Computed values

crystal & symmetry & system & theory & remark & result \\
\hline
low-cristobalite SiO2(101) (single-silanol coverage: 4.9 nm⁻²) & - & band of the Si-O stretch of O bonded to Hf and Si (mixed with the C-C stretch of CH3 bonded to C; one mode per cell) at the reacting site after the step O-H* + Hf(NEt2)4 → O-Hf(NEt2)3* + HNEt2, 1.6 nm² cell & DFT (PBEsol) & not checked against measurements; the product may have lower forms; rough, from few k-points & sum of the two in-plane components of the infrared intensity per cell 100 km/mol \\
hexagonal lanthanum oxide & - & iron on the lanthanum site (FeLa), charge 0, spin 5/2, about C3v symmetry, nucleus: La with 7 O at 2.37 to 2.77 Å, 3.93 Å from the atom with the most spin, mean of 6 alike & r2SCAN on HSE06 geometries & hardly checked against measurements for such a metal; the isotropic part lacks core polarization & isotropic HFCC for lanthanum-139 3.49 MHz; axial component T of the ¹³⁹La A-tensor (A∥ = a_iso + 2T) 0.55 MHz \\
3C-SiC (F-43m) with Mn on 3.12% of the Si sites (1.5×10²¹ cm⁻³) & - & periodic array of neutral dopants, at the undoped r2SCAN lattice, no spin-orbit coupling & TASK on r2SCAN geometries & not checked against measurements & computed mean energy of the second-lowest majority-spin Mn d level in the gap above the valence band edge 1.52 eV; computed bottom of the second-lowest majority-spin Mn d level in the gap (above the valence band edge) 1.46 eV; computed top of the second-lowest majority-spin Mn d level in the gap (above the valence band edge) 1.59 eV; occupation of the second-lowest majority-spin Mn d level in the band gap 2.0 %; share on Mn of the second-lowest majority-spin Mn d level in the gap 42 % \\
HCl on the SiCl-modified NbSi2(10-12) slab (silicon termination, initial SiCl surface density 3.9 per nm²) & - & 1.53 nm² cell & rev-vdW-DF2 & - & adsorbate net charge from Bader charge analysis -0.02 e; adsorption-induced work function shift Δφ -0.01 eV; top harmonic vibrational frequency of the adsorbed species 2704 cm-1 \\
SrF2 (111) surface & - & reaction Sr(C2H5)* + F* + Zn(C2H5)2(g) → Sr(C2H5)2* + ZnF(C2H5)(g) at a top Sr atom (originally bonded to 7 F), 1.29 nm² cell & ωB97M-V//r2SCAN+rVV10 & not checked against measurements & reaction energy of ligand uptake 1.97 eV \\
reaction [Sn(C6H4O2)(H2O)2](aq) ⇌ [Sn(C6H4O2)(OH)]⁻(aq) + H2O + H⁺(aq) & - & ligand, in any protonation state: catecholate & ωB97M-V/SMD//B3LYP-D4 with no outer waters and a literature proton hydration energy & this method missed its lab check; the method's mean absolute error on like measurements is 4.1 log units & acid dissociation constant (pKa) at 25 °C 4.2; standard Gibbs free energy of reaction at 25 °C 24.1 kJ/mol \\
GaMe3 adsorbed on GaAs(100)-(2×2), ending in As dimers with one H each & - & coverage 0.78 per nm², intact & HSE06-D3//r2SCAN+rVV10 & not checked against measurements & adsorption energy E_ads (negative = exothermic) -0.97 eV \\
amorphous In-Ga-Zn oxide (In:Ga:Zn = 1:1:2) & - & O atom (neighbours Ga at 1.83 Å (which has 4 O), Zn at 1.92 Å (4 O), Zn at 1.92 Å (4 O); 3.45 Å from the defect) at an O vacancy (charge +2; the missing O was bonded to 4 Zn; nearest metals Zn at 2.2 Å, Zn at 2.5 Å, Zn at 2.6 Å, Ga at 3.3 Å and Ga at 3.6 Å) & LAK with a full core hole on r2SCAN geometries & such values missed their lab check; a learned potential made the glass & E_onset(with defect) − E_onset(without defect) for the same atom's O K-edge absorption -0.55 eV; defect-induced shift of the same atom's O K-edge absorption centroid 0.20 eV \\
H-covered 3C-SiC(001)-2×1 & - & neutral Ga atom on Si's site, 1.52 nm² cell & rev-vdW-DF2//r2SCAN+rVV10 & r2SCAN+rVV10 missed its lab check; a carrier lies partly on the slab's underside & segregation energy from the ninth to the top atomic layer, negative if favourable -0.64 eV; segregation energy from layer 9 to layer 3 (between dimer rows), negative if favorable 0.13 eV; E_seg(9→3), site below a dimer row, negative = favourable -0.04 eV; energy of segregation from the ninth to the first atomic layer, with the H of that site evolved as ½ H2 gas, negative when favourable -0.89 eV \\
gas-phase dissociative ionization e⁻ + As(NEt2)2(OH) → As(NEt2)2⁺ + OH + 2 e⁻ & - & - & r2SCAN-D4//ωB97X-D3(BJ) & not checked against measurements & 0 K thermochemical threshold energy 9.08 eV \\
bixbyite indium oxide & Ia-3, No. 206 & gallium–vacancy complex (GaIn–VIn), on the In site with 6 O neighbours at a mean 2.19 Å and the In site with 6 O neighbours at a mean 2.19 Å, net spin 2 μB at charge +1 and 1 μB at charge 0 & DD-r2SCAN & the same atoms are lower as another defect; the host also self-traps holes; such barriers missed their lab check, and real ones can be far lower & hole capture barrier from Marcus theory (initial charge state 0) 0.02 eV \\
a-InGaZnO (In:Ga:Zn = 3:2:1) & - & O atom (neighbours In at 2.07 Å (which has 6 O), In at 2.16 Å (6 O), In at 2.18 Å (6 O); 2.43 Å from the defect) at an O vacancy holding one H (charge -1; as H on metal; the missing O was bonded to 2 In and 1 Ga; nearest metals Ga at 1.7 Å, In at 1.8 Å, In at 2.2 Å, Ga at 3.1 Å and Ga at 3.4 Å) & LAK on r2SCAN geometries & such values missed their lab check; a learned potential made the glass; it may ionize in a larger cell; metals trap two of the electrons, and in HSE06 such forms are almost never as stable as charge +1 & ¹⁷O C_Q 4.57 MHz; asymmetry parameter of the nuclear quadrupole interaction 0.15 \\
product complex of the gas-phase ligand exchange Ti(N(CH3)2)2Cl2 + AlCl3 → Ti(N(CH3)2)Cl3 + Al(N(CH3)2)Cl2 & - & singlet & ωB97X-D3(BJ) & - & interatomic distance R(Ti-N) for the bond cleaved during the reaction 2.09 Å; Mayer bond order of the reaction's scissile Ti–N bond 0.62; interatomic distance R(Al-Cl) for the bond cleaved during the reaction 2.17 Å; Mayer bond order of the reaction's scissile Al–Cl bond 0.84; Ti–Cl distance (bond formed in the reaction) 2.65 Å; Mayer bond order for the titanium–chlorine bond established in the course of the reaction 0.47 \\
Si3H8* → SiH3SiH2SiH2* + H* step on Si-terminated t-MoSi2(112) at a N(CH3)2 precoverage of 4.0 nm⁻² & - & 1.24 nm² cell & rev-vdW-DF2 & - & breaking Si-H bond distance at the TS 1.99 Å; abs(ν_imag) at the TS, rigid slab 425 cm-1; net Bader charge of the adsorbate at the transition state -0.48 e; ZPE(TS) − ZPE(reactant state) -0.08 eV \\
gaseous HfCl2(NH2)2 & - & name: diamidodichlorohafnium & binary-encounter-Bethe (BEB) theory on G0W0 levels//ωB97X-D3(BJ) & not checked against measurements & peak electron-impact TICS 16.9 Å²; electron energy at which the ionization cross section peaks 71 eV \\
2H-aluminum nitride & - & sulfur–vacancy complex (SN–VAl), net spin 1 μB at charge -1 and 0 μB at charge -2 & r2SCAN meta-GGA & this method missed its lab check & (-2/-1) defect level above the top of the valence band 1.96 eV; (-2/-1) defect level below the bottom of the conduction band 2.94 eV \\
single Br atom inserted into amorphous W2N & - & mean over cells & r2SCAN meta-GGA & not checked against measurements; the glass itself settled at a saddle, which makes this unsure; an unconverged hop may be higher; leaves out a cell with no converged saddle; a learned potential made the glass & zero-point energy correction to the activation energy for permeation, Br2(g) reference 0.03 eV \\
hydroxylated bixbyite Y2O3(111) surface with 3.1 bridging OH groups per nm² & - & O atom (in C2F3O2; bonded to C, and to Y of the surface) of the adsorbed product of the step OH* + CF3COOH → O2CCF3* + H2O, coverage 0.52 per nm² & r2SCAN+rVV10 & the product may have lower forms & O–C bond length 1.24 Å; adsorbate–substrate bond distance d(O–Y) 2.40 Å; z coordinate relative to the highest non-hydrogen atom of the slab without adsorbate 0.9 Å \\
amorphous In-Ga-Zn oxide (In:Ga:Zn = 4:1:1) & - & O atom (bonded to 3 In; 2.96 Å from the defect) at an O vacancy holding one H (charge +1; as H on metal; the missing O was bonded to 2 In and 1 Ga; nearest metals Ga at 1.7 Å, In at 2.4 Å, In at 2.6 Å, In at 3.3 Å and In at 3.6 Å) & HSE06 on r2SCAN geometries & such values missed their lab check; a learned potential made the glass & ¹⁷O C_Q 5.25 MHz \\
rhombohedral yttrium oxyfluoride & R-3m, No. 166 & platinum on the yttrium site (PtY) & DD-RSH-CAM & spin-orbit coupling matters here, and is left out; less sure for a partly filled d or f shell; the carriers may be the host's own; a charge may not be stable; the host's gap may be too wide & (+2/+3) defect level above the top of the valence band 1.48 eV; (+2/+3) defect level below the bottom of the conduction band 7.05 eV \\
In-Ga-O in the amorphous phase (In:Ga at. ratio 3:1) & - & In atom (with a share of the trapped electrons; neighbours O at 2.15, 2.17, 2.21 and 2.27 Å; nearest metal In at 3.02 Å; 1.74 Å from the defect) at an O vacancy holding one H (charge -1; as H on metal; the missing O was bonded to 4 In; nearest metals In at 1.7 Å, In at 2.3 Å, In at 2.4 Å, In at 2.7 Å and In at 3.2 Å) & HSE06 ΔSCF on r2SCAN geometries & not checked against measurements; a learned potential made the glass; it may ionize in a larger cell; metals trap two of the electrons, and in HSE06 such forms are almost never as stable as charge +1; without the cell's charged background, about 0.2 eV higher per unit of positive charge & ΔEB(In 3d) with respect to the pristine-film In average -0.72 eV \\
gaseous Ta(SiMe3)Cl4 & - & name: tetrachloro(trimethylsilyl)tantalum & G0W0@ωB97X-D3(BJ)//ωB97X-D3(BJ) & not checked against measurements & negative of the energy of occupied level 1 relative to vacuum, counted from the highest, degenerate levels grouped 9.1 eV; negative of the energy of occupied level 2 relative to vacuum, counted from the highest, degenerate levels grouped 11.0 eV; negative of the energy of occupied level 3 relative to vacuum, counted from the highest, degenerate levels grouped 11.2 eV; negative of the energy of occupied level 4 relative to vacuum, counted from the highest, degenerate levels grouped 11.6 eV; negative of the energy of occupied level 5 relative to vacuum, counted from the highest, degenerate levels grouped 11.9 eV; negative of the energy of occupied level 6 relative to vacuum, counted from the highest, degenerate levels grouped 12.6 eV \\
clean In0.5Ga0.5As(110) & - & F atom (bonded to As of the surface) of reacted XeF2 (split into Xe (with no bond to the surface), F (on Ga) and F (on As)), coverage 0.69 per nm² & r2SCAN+rVV10 & the alloy is an ordered stand-in; other products may be lower & adsorbate–substrate bond distance d(F–As) 1.78 Å; z coordinate relative to the highest non-hydrogen atom of the slab without adsorbate 0.7 Å \\
Br-Si(100)(2×1) with one Si-Br bond on each dimer atom & - & one impact of a neutral 50 eV Ar atom, incident at 55° from the normal, on a line that passes 1.80 Å from Br 2.1 Å above the top and 1.84 Å from Br 2.1 Å above the top, slab at 0 K, at the moment of the greatest force on the projectile & PBEsol on r2SCAN geometries & not checked against measurements; one trajectory, not a mean & potential energy relative to the slab at rest and the projectile at infinity 20.68 eV \\